Simulation summary

Q: What does r²SCAN give for Ba6NiAg3 [P21/c, monoclinic]?
A: The nearest-neighbour bond length d(Ba–Ni) is 3.03 Å and the nearest-neighbour bond length d(Ba–Ag) is 3.28 Å.